Crystal	Symmetry	System	Method	Remark	Result
CdGeAsP	P1, no. 1	-	PET-OMAD-S (machine-learned potential)	-	volume 24.2 Å³/atom
TiCu3Ag5	Imm2, no. 44	-	r²SCAN	-	density 9.306 g/cm³; mean distance to the nearest neighbour 2.678 Å; lattice constant a 4.017 Å; lattice constant b 8.301 Å; lattice constant c 8.325 Å; mean distance from Cu to its 12 nearest neighbours 2.765 Å
YSi2	P6/mmm	-	r2SCAN+rVV10	-	density of states within about 0.4 eV of the Fermi level 0.498 states/eV per atom
Sr2Pd	I4/mcm, no. 140	(101) slab, 10.1 Å film	r²SCAN	-	surface energy 0.49 J/m2
La2FeCoO6	R-3, no. 148	(11-20) slab, 5.4 Å film	AM05	-	work function 4.47 eV
La2TiZnBiAsO2	I212121, no. 24	-	r2SCAN+D3(BJ)	-	calculated band gap 0.00 eV
zircon-type gadolinium vanadate	-	H_O, 1 in 24	PBEsol	-	net spin moment of the cell 42.93 μB; largest spin moment on one atom 6.882 μB
In3Ag5	Amm2, no. 38	-	vdW-DF-cx	-	calculated band gap 0.00 eV
In4Ga4Se7Te	Pm, no. 6	Zn_In (site 1 of 4), 1 in 8	r2SCAN+D3(BJ)	-	lattice constant a 6.811 Å; lattice constant b 3.932 Å; lattice constant c 16.34 Å; mean distance from the doped site to its 4 nearest neighbours 2.485 Å; change in volume per atom -1.759 %
Ti3B4	C2/m, no. 12	C_B (3-fold site), 1 in 20	HSE06	-	density of states within about 0.4 eV of the Fermi level 0.236 states/eV per atom
Li2SrAg2P2	R-3m	Sn substituting for P, 1 in 8	MS-B86bl	-	density of states within about 0.4 eV of the Fermi level 0.137 states/eV per atom
Cs2ZnSnTeSe3	Cm	-	r²SCAN	-	transverse speed of sound in a polycrystal 1.510 km/s; elastic Debye temperature 153.6 K
MgZnScAs2	P3m1	-	r²SCAN	-	density of states within about 0.4 eV of the Fermi level 0.439 states/eV per atom
LaScCo2GeSi	Imm2, no. 44	-	MACE-MPA-0 (machine-learned potential)	doubtful: it relaxed to a cell whose proportions differ from the given one's by over 8%	bulk modulus 74 GPa
InGaO3 II	-	Hg_In, 1 in 8	r2SCAN+D3(BJ)	-	net spin moment of the cell 1 μB; largest spin moment on one atom 0.201 μB
YMoN3	Ama2, no. 40	-	r²SCAN	-	calculated smallest direct gap 1.601 eV
RbAgHgSe2	C2/m, no. 12	(010) slab, 8.8 Å film	r2SCAN+D4	-	electron affinity 2.84 eV
Ta2CN	P-6m2, no. 187	O_N (site 2 of 2), 8.33% O	PBEsol	-	density of states within about 0.4 eV of the Fermi level 0.462 states/eV per atom
Ba2FeTaO6 (barium iron tantalate)	Fm-3m, no. 225	Fe_Ta×, 40-atom cell, from the pure elements	AM05	not the ground state; doubtful: it includes the strain energy of another functional's geometry	defect formation energy 6.93 eV
Mg5MnPt6	Immm	(001) surface, 6.2 Å film	PBEsol	-	work function 4.23 eV
InSbO3	R3m, no. 160	-	MACE-MPA-0 (machine-learned potential)	-	energy of formation -1.54 eV/atom
NbAs2 (niobium diarsenide)	C2/m, no. 12	(110) slab, 9.3 Å film	r²SCAN	-	work function 5.08 eV
Ca2AuNi3Ge4	P-4m2, no. 115	Au_Ni× (5-fold site), 30-atom cell, from the pure elements	HSE06	doubtful: it includes the strain energy of another functional's geometry	defect formation energy 0.51 eV
TlPO3 (thallium metaphosphate)	P21/c, no. 14	V_O× (site 3 of 3), 40-atom cell	HSE06	-	mean outward shift of the defect site's first shell of neighbours -0.293 Å; largest shift of a host atom 0.894 Å